Task: estimate the r2SCAN+D3(BJ) result for C₂MgN₂S₂ (space group P2₁/c, #14) (using the C₂HgN₂S₂ cell parameters) (remark: without LO-TO splitting).
Answer: highest-frequency Γ mode without LO–TO splitting 2158 cm^-1

Task: estimate the PBEsol result for Y₂RhAuAl₄ (space group Amm2, #38).
Answer: Debye temperature from elastic constants 361.4 K

Q: What does PET-OMAD-S (machine-learned potential) give for YInGaAlP₄ (space group Pm, #6)?
A: The lowest zone-center optical phonon frequency (negative if imaginary) is 27.74 cm^-1.

Q: What does MACE-MPA-0+D3(BJ) (machine-learned potential) give for SrCaMgTeO6 (space group Cm)?
A: The volume per atom is 12.2 Å3/atom.

Task: estimate the r2SCAN result for Hf₅In (space group P4/mmm, #123) (using the Nb₅In cell parameters).
Answer: ρ × λ parallel to the c axis 25.69 10⁻¹⁶ Ω m²

Task: estimate the r2SCAN+D3(BJ) result for GaAl₂PAs₂ (space group I4̄m2, #119).
Answer: hole effective mass mh* harmonically averaged over directions 0.271 m_0

Task: estimate the LDA result for Lu₂CCl₂ (space group R3̄m, #166) (at a pressure of 3 GPa).
Answer: theoretical VBM–CBM gap 0.71 eV

Q: What does SevenNet-l3i5 (machine-learned potential) give for ordered Ga₀.₈Al₀.₂P₀.₄As₀.₆ (space group R3m, #160) ((0001) plane strained biaxially by +3%)?
A: The lowest zone-center optical phonon frequency (negative if imaginary) is 47.00 cm^-1.

Q: What does HSE06 give for SrCu₃S₃O (space group Pm, #6)?
A: The theoretical VBM–CBM gap is 0.00 eV.

Task: estimate the HSE06 result for AgCuHgSiSe4 (space group I-4).
Answer: theoretical minimum direct band gap 0.938 eV and hole effective mass mh* harmonically averaged over directions 0.287 m_0

Task: estimate the HSE06 result for YRh₂B₂ (space group Fddd, #70).
Answer: theoretical VBM–CBM gap 0.00 eV

Q: What does MS-PBEl give for ordered AlP₀.₂₅As₀.₇₅ (space group R3m, #160) ((0001) plane strained biaxially by -1%)?
A: The volume per atom is 22.4 Å3/atom.

Q: What does r2SCAN+D3(BJ) give for AsOF (space group Pna2₁, #33)?
A: The largest O–ligand distance in the first coordination shell is 1.803 angstrom.

Q: What does PBEsol give for SrIr5 (space group P6/mmm)?
A: The volume per atom is 17.5 Å3/atom.

Task: estimate the PET-MAD-S 1.6 (machine-learned potential) result for calcium metaniobate (space group C2/m, #12).
Answer: lowest zone-center optical phonon frequency (negative if imaginary) 137.1 cm^-1, isotropic average of the lattice thermal conductivity tensor at 300 K 6.573 W/(m·K) and isotropic average of the lattice thermal conductivity tensor at 300 K in the absence of isotopic disorder 6.589 W/(m·K)

Q: What does HSEsol give for ordered CdSn₀.₅Ge₀.₅As₂ (space group I4̄2m, #121)?
A: The theoretical VBM–CBM gap is 0.00 eV.

Q: What does MACE-MPA-0 (machine-learned potential) give for HfPdZn₂ (space group F4̄3m, #216)?
A: The Voigt–Reuss–Hill shear modulus is 28.72 GPa, the E_VRH is 80.06 GPa, the C11 is 139.2 GPa, the C12 is 119.1 GPa, the C44 is 55.97 GPa and the Poisson's ratio (Voigt–Reuss–Hill average) is 0.394.

Task: estimate the rev-vdW-DF2 result for ThSi2-type YSi2 (space group I41/amd).
Answer: D(E) averaged from about 0.2 eV below to about 0.2 eV above EF 0.382 states/eV per atom

Task: estimate the PBEsol result for YNiIn (space group P6̄2m, #189) (remark: without LO-TO splitting).
Answer: highest-frequency Γ mode without LO–TO splitting 205 cm^-1

Q: What does r2SCAN give for ZrTaHf₂ (space group Fm3̄m, #225)?
A: The D(E) averaged from about 0.2 eV below to about 0.2 eV above EF is 1.750 states/eV per atom, the ⟨vF⟩ is 3.330 10⁵ m/s, the direction-averaged Drude plasma frequency is 6.106 eV and the ρ × λ (directional average) is 5.745 10⁻¹⁶ Ω m².

Q: What does r2SCAN give for Ba₂RuZnO₆ (space group Fm3̄m, #225) (-2% axial strain in the [111] direction) (remark: not the ground state)?
A: The volume per atom is 13.0 Å3/atom.

Q: What does vdW-DF-C09 give for ordered LaAlSe₀.₅S₁.₅ (space group Pm, #6)?
A: The conduction-band effective mass is 0.39 m_0.

Task: estimate the PBEsol result for ordered Sc₀.₂₅Ga₀.₅Al₀.₂₅N (space group P4̄m2, #115).
Answer: enthalpy of formation -1.05 eV atom⁻¹

Task: estimate the LDA result for Zn₂HgSTe₂ (space group Imm2, #44).
Answer: volume per atom 25.8 Å3/atom